Calculated properties

platinum (Fm3̄m), free-standing [100] NW (diameter 1.25 nm), 32-atom repeat unit, axial transport at 300 K
functional: PBEsol + non-self-consistent spin-orbit coupling
remark: not checked against measurements
G_ball (ΔEF = -0.2 eV): 10.3 G₀
G_ball (ΔEF = -0.1 eV): 12.0 G₀
G_ball (ΔEF = +0.1 eV): 12.2 G₀
G_ball (ΔEF = +0.2 eV): 10.8 G₀

elemental silver (Fm3̄m), free-standing [111] NW (diameter 0.98 nm), 31-atom repeat unit, axial transport at 300 K
functional: r2SCAN
remark: not checked against measurements
Sharvin conductance: 5.50 G₀
area-normalized ballistic conductance: 0.565 ×10¹⁵ S/m²
conductance per unit cross section relative to bulk in the ballistic limit: 0.653
bulk-normalized conductivity (CRTA, same τ as bulk): 0.352

iridium (Fm3̄m), free-standing [100] NW (diameter 1.23 nm), 32-atom repeat unit, axial transport at 300 K
functional: PBEsol on rescaled r2SCAN geometries
remark: not checked against measurements
Sharvin conductance: 16.3 G₀
area-normalized ballistic conductance: 1.08 ×10¹⁵ S/m²
conductance per unit cross section relative to bulk in the ballistic limit: 0.523
bulk-normalized conductivity (CRTA, same τ as bulk): 0.226

nickel monosilicide (Pnma), free-standing [001] NW (diameter 0.57 nm), 12 atoms/cell, cell formula Ni₆Si₆, 300 K, I ∥ wire axis
functional: RPBE on rescaled r2SCAN geometries
remark: not checked against measurements; partly reconstructed from the ideal cut; functionals differ widely on its moments; its moments gain little, and may vanish with more k-points
G_ball (ΔEF = -0.2 eV): 1.54 G₀
G_ball (ΔEF = -0.1 eV): 1.19 G₀
G_ball (ΔEF = +0.1 eV): 0.907 G₀
G_ball (ΔEF = +0.2 eV): 0.210 G₀

tungsten (Im3̄m), free-standing [100] NW (diameter 0.62 nm), 6-atom repeat unit, axial transport at 300 K
functional: r2SCAN
remark: not checked against measurements; very sensitive to the Fermi level
Sharvin conductance: 5.54 G₀
area-normalized ballistic conductance: 1.42 ×10¹⁵ S/m²
conductance per unit cross section relative to bulk in the ballistic limit: 1.62
bulk-normalized conductivity (CRTA, same τ as bulk): 0.876

ruthenium monosilicide (Pm3̄m), free-standing [110] NW (diameter 0.78 nm), 16 atoms/cell, cell formula Ru₈Si₈, 300 K, I ∥ wire axis
functional: PBEsol on rescaled r2SCAN geometries
remark: not checked against measurements
G_ball (ΔEF = -0.2 eV): 5.26 G₀
G_ball (ΔEF = -0.1 eV): 6.02 G₀
G_ball (ΔEF = +0.1 eV): 5.05 G₀
G_ball (ΔEF = +0.2 eV): 4.27 G₀

ruthenium metal (P6₃/mmc), free-standing [0001] NW (diameter 0.8 nm), 16-atom repeat unit, axial transport at 300 K
functional: PBEsol on rescaled r2SCAN geometries
remark: not checked against measurements
G_ball (ΔEF = -0.2 eV): 6.26 G₀
G_ball (ΔEF = -0.1 eV): 7.12 G₀
G_ball (ΔEF = +0.1 eV): 5.56 G₀
G_ball (ΔEF = +0.2 eV): 7.24 G₀

titanium mononitride (Fm3̄m), free-standing [110] NW (diameter 0.98 nm), 24 atoms/cell, cell formula Ti₁₂N₁₂, 300 K, I ∥ wire axis
functional: RPBE on rescaled r2SCAN geometries
remark: not checked against measurements; a lower magnetic state may have been missed; very sensitive to the Fermi level
G_ball (ΔEF = -0.2 eV): 3.74 G₀
G_ball (ΔEF = -0.1 eV): 5.82 G₀
G_ball (ΔEF = +0.1 eV): 5.05 G₀
G_ball (ΔEF = +0.2 eV): 4.17 G₀

tantalum mononitride (P6̄m2), free-standing [0001] NW (diameter 0.87 nm), 16 atoms/cell, cell formula Ta₈N₈, 300 K, I ∥ wire axis
functional: RPBE on rescaled r2SCAN geometries
remark: not checked against measurements
G_ball (ΔEF = -0.2 eV): 5.94 G₀
G_ball (ΔEF = -0.1 eV): 5.40 G₀
G_ball (ΔEF = +0.1 eV): 5.87 G₀
G_ball (ΔEF = +0.2 eV): 7.28 G₀

nickel monoaluminide (Pm3̄m), free-standing [100] NW (diameter 0.56 nm), 6 atoms/cell, cell formula Al₃Ni₃, 300 K, I ∥ wire axis
functional: RPBE on rescaled r2SCAN geometries
remark: not checked against measurements; functionals differ widely on its moments; its moments gain little, and may vanish with more k-points
Sharvin conductance: 4.93 G₀
area-normalized ballistic conductance: 1.50 ×10¹⁵ S/m²
conductance per unit cross section relative to bulk in the ballistic limit: 1.55
bulk-normalized conductivity (CRTA, same τ as bulk): 0.919

aluminum (Fm3̄m), free-standing [110] NW (diameter 0.76 nm), 8-atom repeat unit, axial transport at 300 K
functional: PBEsol on rescaled r2SCAN geometries
remark: not checked against measurements
G_ball (ΔEF = -0.2 eV): 10.4 G₀
G_ball (ΔEF = -0.1 eV): 10.3 G₀
G_ball (ΔEF = +0.1 eV): 11.6 G₀
G_ball (ΔEF = +0.2 eV): 10.8 G₀

PtAl (P2₁3), free-standing [111] NW (diameter 1.09 nm), 54 atoms/cell, cell formula Al₂₇Pt₂₇, 300 K, I ∥ wire axis
functional: PBEsol on rescaled r2SCAN geometries
remark: not checked against measurements; partly reconstructed from the ideal cut; the k-mesh may miscount a channel
G_ball (ΔEF = -0.2 eV): 2.30 G₀
G_ball (ΔEF = -0.1 eV): 2.37 G₀
G_ball (ΔEF = +0.1 eV): 2.18 G₀
G_ball (ΔEF = +0.2 eV): 2.95 G₀

titanium aluminide (P4/mmm), free-standing [100] NW (diameter 0.85 nm), indices of the four-atom cell, 14 atoms per repeat, as Al7Ti7, 300 K, current along the wire
functional: PBEsol on rescaled r2SCAN geometries
remark: not checked against measurements; very sensitive to the Fermi level
Sharvin conductance: 1.44 G₀
area-normalized ballistic conductance: 0.199 ×10¹⁵ S/m²
conductance per unit cross section relative to bulk in the ballistic limit: 0.222
bulk-normalized conductivity (CRTA, same τ as bulk): 0.104
majority-spin fraction of the ballistic conductance: 60 %

Al3Ti (I4/mmm), free-standing 0.79 nm diameter [100] nanowire, D022 structure, 12 atoms per repeat, as Al9Ti3, 300 K, current along the wire
functional: RPBE on rescaled r2SCAN geometries
remark: not checked against measurements; very sensitive to the Fermi level
Sharvin conductance: 1.60 G₀
area-normalized ballistic conductance: 0.246 ×10¹⁵ S/m²
conductance per unit cross section relative to bulk in the ballistic limit: 0.459
bulk-normalized conductivity (CRTA, same τ as bulk): 0.175
majority-spin fraction of the ballistic conductance: 50 %

cobalt aluminide (Pm3̄m), free-standing [110] NW (diameter 0.66 nm), 12 atoms/cell, cell formula Al₆Co₆, 300 K, I ∥ wire axis
functional: RPBE on rescaled PBEsol geometries
remark: not checked against measurements
Sharvin conductance: 3.24 G₀
area-normalized ballistic conductance: 0.718 ×10¹⁵ S/m²
conductance per unit cross section relative to bulk in the ballistic limit: 1.71
bulk-normalized conductivity (CRTA, same τ as bulk): 1.41
majority-spin fraction of the ballistic conductance: 62 %

rhodium aluminide (Pm3̄m), free-standing [110] NW (diameter 0.57 nm), 8 atoms/cell, cell formula Al₄Rh₄, 300 K, I ∥ wire axis
functional: RPBE on rescaled r2SCAN geometries
remark: not checked against measurements
Sharvin conductance: 3.39 G₀
area-normalized ballistic conductance: 1.02 ×10¹⁵ S/m²
conductance per unit cross section relative to bulk in the ballistic limit: 2.43
bulk-normalized conductivity (CRTA, same τ as bulk): 2.01

Cu (Fm-3m), free-standing 0.75 nm diameter [100] nanowire, 14 atoms per repeat, 300 K, current along the wire
functional: PBEsol on rescaled r2SCAN geometries
remark: not checked against measurements
G_ball (ΔEF = -0.2 eV): 4.36 G₀
G_ball (ΔEF = -0.1 eV): 5.71 G₀
G_ball (ΔEF = +0.1 eV): 7.88 G₀
G_ball (ΔEF = +0.2 eV): 7.73 G₀

titanium disilicide (Fddd), free-standing [100] NW (diameter 0.75 nm), a < b < c setting, 15 atoms per wire unit cell, composition Ti₅Si₁₀, T = 300 K, transport along the wire axis
functional: RPBE on rescaled r2SCAN geometries
remark: not checked against measurements; partly reconstructed from the ideal cut
G_ball (ΔEF = -0.2 eV): 2.34 G₀
G_ball (ΔEF = -0.1 eV): 2.70 G₀
G_ball (ΔEF = +0.1 eV): 1.29 G₀
G_ball (ΔEF = +0.2 eV): 1.39 G₀

molybdenum (Im3̄m), free-standing [110] NW (diameter 0.6 nm), 8-atom repeat unit, axial transport at 300 K
functional: PBEsol on rescaled r2SCAN geometries
remark: not checked against measurements; functionals differ widely on its moments; the k-mesh may miscount a channel
Sharvin conductance: 4.91 G₀
area-normalized ballistic conductance: 1.37 ×10¹⁵ S/m²
conductance per unit cross section relative to bulk in the ballistic limit: 1.11
bulk-normalized conductivity (CRTA, same τ as bulk): 0.297

tungsten carbide (P6̄m2), free-standing [21̄1̄0] NW (diameter 0.43 nm), 4 atoms/cell, cell formula W₂C₂, 300 K, I ∥ wire axis
functional: r2SCAN
remark: not checked against measurements; partly reconstructed from the ideal cut; another spin state competes
G_ball (ΔEF = -0.2 eV): 1.98 G₀
G_ball (ΔEF = -0.1 eV): 2.07 G₀
G_ball (ΔEF = +0.1 eV): 2.99 G₀
G_ball (ΔEF = +0.2 eV): 2.98 G₀

dimolybdenum nitride (I4₁/amd), free-standing [001] NW (diameter 0.59 nm), 18 atoms/cell, cell formula Mo₁₂N₆, 300 K, I ∥ wire axis
functional: PBEsol + non-self-consistent spin-orbit coupling on rescaled r2SCAN geometries
remark: not checked against measurements
G_ball (ΔEF = -0.2 eV): 1.97 G₀
G_ball (ΔEF = -0.1 eV): 1.47 G₀
G_ball (ΔEF = +0.1 eV): 0.883 G₀
G_ball (ΔEF = +0.2 eV): 1.67 G₀

tungsten disilicide (I4/mmm), free-standing [110] NW (diameter 1.26 nm), 42 atoms/cell, cell formula W₁₄Si₂₈, 300 K, I ∥ wire axis
functional: RPBE on rescaled r2SCAN geometries
remark: not checked against measurements; functionals differ widely on its moments; its moments gain little, and may vanish with more k-points; the k-mesh may miscount a channel
G_ball (ΔEF = -0.2 eV): 2.96 G₀
G_ball (ΔEF = -0.1 eV): 1.74 G₀
G_ball (ΔEF = +0.1 eV): 3.40 G₀
G_ball (ΔEF = +0.2 eV): 4.15 G₀

scandium trialuminide (Pm3̄m), free-standing [100] NW (diameter 1.73 nm), 56 atoms/cell, cell formula Al₄₂Sc₁₄, 300 K, I ∥ wire axis
functional: RPBE on rescaled r2SCAN geometries
remark: not checked against measurements
G_ball (ΔEF = -0.2 eV): 10.9 G₀
G_ball (ΔEF = -0.1 eV): 10.5 G₀
G_ball (ΔEF = +0.1 eV): 10.0 G₀
G_ball (ΔEF = +0.2 eV): 11.6 G₀

Co (P63/mmc), free-standing 0.61 nm diameter [2-1-10] nanowire, 7 atoms per repeat, 300 K, current along the wire
functional: r2SCAN on rescaled PBEsol geometries
remark: not checked against measurements
G_ball (ΔEF = -0.2 eV): 4.95 G₀
G_ball (ΔEF = -0.1 eV): 5.13 G₀
G_ball (ΔEF = +0.1 eV): 5.60 G₀
G_ball (ΔEF = +0.2 eV): 5.92 G₀

molybdenum disilicide (I4/mmm), free-standing [100] NW (diameter 1.26 nm), 30 atoms/cell, cell formula Mo₁₀Si₂₀, 300 K, I ∥ wire axis
functional: PBEsol on rescaled r2SCAN geometries
remark: not checked against measurements
Sharvin conductance: 5.31 G₀
area-normalized ballistic conductance: 0.330 ×10¹⁵ S/m²
conductance per unit cross section relative to bulk in the ballistic limit: 2.80
bulk-normalized conductivity (CRTA, same τ as bulk): 1.44

osmium (P6₃/mmc), free-standing [21̄1̄0] NW (diameter 1.53 nm), 36-atom repeat unit, axial transport at 300 K
functional: RPBE on rescaled r2SCAN geometries
remark: not checked against measurements
Sharvin conductance: 34.1 G₀
area-normalized ballistic conductance: 1.41 ×10¹⁵ S/m²
conductance per unit cross section relative to bulk in the ballistic limit: 1.20
bulk-normalized conductivity (CRTA, same τ as bulk): 0.812

nickel disilicide (Fm3̄m), free-standing [100] NW (diameter 1.66 nm), 90 atoms/cell, cell formula Ni₃₀Si₆₀, 300 K, I ∥ wire axis
functional: r2SCAN
remark: not checked against measurements; the k-mesh may miscount a channel
Sharvin conductance: 9.60 G₀
area-normalized ballistic conductance: 0.342 ×10¹⁵ S/m²
conductance per unit cross section relative to bulk in the ballistic limit: 0.655
bulk-normalized conductivity (CRTA, same τ as bulk): 0.290

niobium arsenide (I4₁md), free-standing [100] NW (diameter 1.25 nm), 24 atoms/cell, cell formula Nb₁₂As₁₂, 300 K, I ∥ wire axis
functional: RPBE on rescaled r2SCAN geometries
remark: not checked against measurements; partly reconstructed from the ideal cut; functionals differ widely on its moments; its moments gain little, and may vanish with more k-points
Sharvin conductance: 4.18 G₀
area-normalized ballistic conductance: 0.260 ×10¹⁵ S/m²
conductance per unit cross section relative to bulk in the ballistic limit: 4.86
bulk-normalized conductivity (CRTA, same τ as bulk): 1.97

platinum silicide (Pnma), free-standing [100] NW (diameter 0.45 nm), 6 atoms/cell, cell formula Pt₃Si₃, 300 K, I ∥ wire axis
functional: PBEsol on rescaled r2SCAN geometries
remark: not checked against measurements; partly reconstructed from the ideal cut; gapped, so only thermal carriers conduct and the value is very unsure
Sharvin conductance: 0.0010 G₀
area-normalized ballistic conductance: 0.0005 ×10¹⁵ S/m²
conductance per unit cross section relative to bulk in the ballistic limit: 0.0011
bulk-normalized conductivity (CRTA, same τ as bulk): 0.0002

cobalt disilicide (Fm3̄m), free-standing [100] NW (diameter 0.42 nm), 6 atoms/cell, cell formula Co₂Si₄, 300 K, I ∥ wire axis
functional: PBEsol on rescaled r2SCAN geometries
remark: not checked against measurements
G_ball (ΔEF = -0.2 eV): 2.06 G₀
G_ball (ΔEF = -0.1 eV): 1.66 G₀
G_ball (ΔEF = +0.1 eV): 2.32 G₀
G_ball (ΔEF = +0.2 eV): 2.86 G₀

titanium monosilicide (Pnma), free-standing [100] NW (diameter 0.59 nm), 12 atoms/cell, cell formula Ti₆Si₆, 300 K, I ∥ wire axis
functional: RPBE on rescaled r2SCAN geometries
remark: not checked against measurements; partly reconstructed from the ideal cut
G_ball (ΔEF = -0.2 eV): 0.918 G₀
G_ball (ΔEF = -0.1 eV): 0.620 G₀
G_ball (ΔEF = +0.1 eV): 0.447 G₀
G_ball (ΔEF = +0.2 eV): 0.819 G₀

Pd2Si (P-62m), free-standing 0.58 nm diameter [2-1-10] nanowire, 12 atoms per repeat, as Pd8Si4, 300 K, current along the wire
functional: PBEsol + non-self-consistent spin-orbit coupling on rescaled r2SCAN geometries
remark: not checked against measurements; partly reconstructed from the ideal cut
G_ball (ΔEF = -0.2 eV): 0.775 G₀
G_ball (ΔEF = -0.1 eV): 1.64 G₀
G_ball (ΔEF = +0.1 eV): 1.67 G₀
G_ball (ΔEF = +0.2 eV): 1.07 G₀